{"compound": "fluorine interstitial (F_i) in amorphous Ga-Zn oxide with Ga:Zn = 1:1", "system": "at a site where it rests at charge -1 as a fluoride ion, with F bonded to Zn at 2.01 Å, Zn at 2.03 Å, Zn at 2.43 Å, Fermi level at the conduction band minimum, against ½F2", "method": "HSE06 (relaxed in HSE06)", "remark": "a learned potential made the glass; not checked against measurements; one site in one model; includes a lasting rearrangement of the glass", "formation energy (charge -1) [eV]": -4.22}